Calculated properties

Task: estimate the TPSS result for stishovite (SiO2) [P42/mnm] (remark: doubtful: it includes the strain energy of another functional's geometry).
Answer: energy relative to the anatase structure -64.67 meV/atom

Q: What does PBEsol+U give for fluorite titanium(IV) oxide [Fm-3m, No. 225] (remark: doubtful: it includes the strain energy of another functional's geometry)?
A: The energy relative to the anatase structure is 232.7 meV/atom.